DFT results

- sodium nickel neptunium oxide Na2NiNpO6 [I4/mmm]: r2SCAN+U electron DOS effective mass 2.9 m_e, conduction band effective density of states N_c at room temperature 1.2e+20 per cm³, spacing of the two lowest conduction bands in the spin channel of the CBM 0.18 eV, separation between the spin-up and spin-down conduction band minima 0.36 eV, hole effective mass 1.8 m_e, valence band DOS mass 3.2 m_e
- sodium rhodium fluoride Na2RhF8 [C2/m]: r²SCAN electron DOS effective mass 29 m_e, conduction band effective density of states N_c at room temperature 3.9e+21 per cm³, spacing of the two lowest conduction bands in the spin channel of the CBM 0.00 eV, valence band DOS mass 28 m_e, effective density of states in the valence band at room temperature 3.6e+21 per cm³, splitting between the top valence band and the next same-spin band 0.29 eV
- ordered BaTe0.5Se0.5 [Pmmn]: r2SCAN+rVV10 electron DOS effective mass 0.89 m_e, conduction band effective density of states N_c at room temperature 2.1e+19 per cm³, gap to the next-higher conduction band 0.00 eV, hole effective mass 0.72 m_e, valence band DOS mass 1.0 m_e, effective density of states in the valence band at room temperature 2.7e+19 per cm³
- cesium cerium silver telluride Cs2CeAg2Te4 [C2/m]: r2SCAN+rVV10 electron DOS effective mass 24 m_e, conduction band effective density of states N_c at room temperature 2.9e+21 per cm³, gap to the next-higher conduction band 0.01 eV, hole effective mass 1.1 m_e, valence band DOS mass 3.2 m_e, effective density of states in the valence band at room temperature 1.4e+20 per cm³
- rubidium beryllium chloride Rb3BeCl5 [I4/mcm]: r2SCAN+rVV10 electron DOS effective mass 0.41 m_e, conduction band effective density of states N_c at room temperature 6.5e+18 per cm³, gap to the next-higher conduction band 1.43 eV, hole effective mass 3.5 m_e, valence band DOS mass 4.1 m_e, effective density of states in the valence band at room temperature 2.1e+20 per cm³
- sodium zirconium fluoride Na5Zr2F13 [C2/m]: r²SCAN electron DOS effective mass 6.6 m_e, conduction band effective density of states N_c at room temperature 4.2e+20 per cm³, gap to the next-higher conduction band 0.09 eV, hole effective mass 6.3 m_e, valence band DOS mass 15 m_e, effective density of states in the valence band at room temperature 1.5e+21 per cm³
- Ba3CoSb2O9 [P63/mmc]: r2SCAN+U electron DOS effective mass 0.38 m_e, conduction band effective density of states N_c at room temperature 5.8e+18 per cm³, spacing of the two lowest conduction bands in the spin channel of the CBM 0.55 eV, hole effective mass 8.0 m_e, valence band DOS mass 9.0 m_e, effective density of states in the valence band at room temperature 6.8e+20 per cm³
- barium lead titanium oxide Ba4PbTi3O12 [Im-3m]: r²SCAN electron DOS effective mass 0.39 m_e, conduction band effective density of states N_c at room temperature 6.1e+18 per cm³, gap to the next-higher conduction band 0.77 eV, hole effective mass 2.3 m_e, valence band DOS mass 6.1 m_e, effective density of states in the valence band at room temperature 3.8e+20 per cm³
- Li3W(PO4)2 [C2/m]: r2SCAN+U electron DOS effective mass 2.3 m_e, conduction band effective density of states N_c at room temperature 8.6e+19 per cm³, spacing of the two lowest conduction bands in the spin channel of the CBM 0.21 eV, hole effective mass 24 m_e, valence band DOS mass 15 m_e, effective density of states in the valence band at room temperature 1.5e+21 per cm³
- rubidium mercury cadmium chloride Rb2HgCdCl6 [I4/m]: r2SCAN+rVV10 electron DOS effective mass 0.35 m_e, conduction band effective density of states N_c at room temperature 5.2e+18 per cm³, gap to the next-higher conduction band 4.11 eV, hole effective mass 0.92 m_e, valence band DOS mass 2.9 m_e, effective density of states in the valence band at room temperature 1.2e+20 per cm³
- calcium lanthanum tantalum oxide Ca2LaTaO6 [C2/m]: r²SCAN electron DOS effective mass 0.94 m_e, conduction band effective density of states N_c at room temperature 2.3e+19 per cm³, gap to the next-higher conduction band 0.53 eV, hole effective mass 2.8 m_e, valence band DOS mass 3.8 m_e, effective density of states in the valence band at room temperature 1.9e+20 per cm³
- K2CeW3O12 [R-3m]: r²SCAN electron DOS effective mass 27 m_e, conduction band effective density of states N_c at room temperature 3.6e+21 per cm³, gap to the next-higher conduction band 0.00 eV, hole effective mass 2.6 m_e, valence band DOS mass 5.2 m_e, effective density of states in the valence band at room temperature 3e+20 per cm³
- Li4As2O7 [P-1]: r²SCAN electron DOS effective mass 0.62 m_e, conduction band effective density of states N_c at room temperature 1.2e+19 per cm³, gap to the next-higher conduction band 1.35 eV, hole effective mass 6.8 m_e, valence band DOS mass 7.7 m_e, effective density of states in the valence band at room temperature 5.4e+20 per cm³
- cryolite-type Na3CuF6: r²SCAN electron DOS effective mass 12 m_e, conduction band effective density of states N_c at room temperature 1e+21 per cm³, spacing of the two lowest conduction bands in the spin channel of the CBM 0.00 eV, separation between the spin-up and spin-down conduction band minima 4.98 eV, valence band DOS mass 27 m_e, effective density of states in the valence band at room temperature 3.5e+21 per cm³
- europium mercury bromide EuHgBr2 [R-3m]: r2SCAN+rVV10 electron DOS effective mass 2.4 m_e, conduction band effective density of states N_c at room temperature 9.2e+19 per cm³, spacing of the two lowest conduction bands in the spin channel of the CBM 0.50 eV, separation between the spin-up and spin-down conduction band minima 0.36 eV, hole effective mass 18 m_e, valence band DOS mass 16 m_e
- barium strontium indium arsenide BaSr2In2As4 [C2/m]: r2SCAN+rVV10 electron DOS effective mass 0.78 m_e, conduction band effective density of states N_c at room temperature 1.7e+19 per cm³, gap to the next-higher conduction band 0.39 eV, hole effective mass 0.41 m_e, valence band DOS mass 0.67 m_e, effective density of states in the valence band at room temperature 1.4e+19 per cm³
- Na3NbBr7 [Cm]: r2SCAN+rVV10 electron DOS effective mass 5.4 m_e, conduction band effective density of states N_c at room temperature 3.1e+20 per cm³, spacing of the two lowest conduction bands in the spin channel of the CBM 0.04 eV, hole effective mass 5.8 m_e, valence band DOS mass 4.5 m_e, effective density of states in the valence band at room temperature 2.4e+20 per cm³
- barium gallium telluride BaGa2Te4 [P4/nbm]: r2SCAN+rVV10 electron DOS effective mass 0.24 m_e, conduction band effective density of states N_c at room temperature 3e+18 per cm³, gap to the next-higher conduction band 1.99 eV, hole effective mass 0.74 m_e, valence band DOS mass 1.8 m_e, effective density of states in the valence band at room temperature 5.9e+19 per cm³
- KCa2CeBr8 [P2/m]: r2SCAN+U electron DOS effective mass 19 m_e, conduction band effective density of states N_c at room temperature 2e+21 per cm³, spacing of the two lowest conduction bands in the spin channel of the CBM 0.00 eV, separation between the spin-up and spin-down conduction band minima 0.88 eV, valence band DOS mass 20 m_e, effective density of states in the valence band at room temperature 2.2e+21 per cm³
- cesium barium lead antimonide Cs2BaPbSb2 [Pmc21]: r2SCAN+rVV10 electron DOS effective mass 1.2 m_e, conduction band effective density of states N_c at room temperature 3.4e+19 per cm³, gap to the next-higher conduction band 0.15 eV, hole effective mass 0.58 m_e, valence band DOS mass 0.91 m_e, effective density of states in the valence band at room temperature 2.2e+19 per cm³
- RbNa2AsS4 [I-42m]: r2SCAN+rVV10 electron DOS effective mass 0.78 m_e, conduction band effective density of states N_c at room temperature 1.7e+19 per cm³, gap to the next-higher conduction band 2.26 eV, hole effective mass 2.3 m_e, valence band DOS mass 4.5 m_e, effective density of states in the valence band at room temperature 2.4e+20 per cm³
- potassium strontium cobalt chloride KSrCoCl5 [C2/c]: r2SCAN+U+rVV10 electron DOS effective mass 8.0 m_e, conduction band effective density of states N_c at room temperature 5.7e+20 per cm³, spacing of the two lowest conduction bands in the spin channel of the CBM 0.00 eV, separation between the spin-up and spin-down conduction band minima 1.43 eV, hole effective mass 12 m_e, valence band DOS mass 8.2 m_e
- BaYCuTeS2 [Cmcm]: r2SCAN+rVV10 electron DOS effective mass 0.90 m_e, conduction band effective density of states N_c at room temperature 2.2e+19 per cm³, gap to the next-higher conduction band 0.39 eV, hole effective mass 0.56 m_e, valence band DOS mass 0.99 m_e, effective density of states in the valence band at room temperature 2.5e+19 per cm³
- barium tin telluride BaSn4Te5 [Immm]: r2SCAN+rVV10 electron DOS effective mass 0.67 m_e, conduction band effective density of states N_c at room temperature 1.4e+19 per cm³, gap to the next-higher conduction band 0.08 eV, hole effective mass 0.13 m_e, valence band DOS mass 0.22 m_e, effective density of states in the valence band at room temperature 2.6e+18 per cm³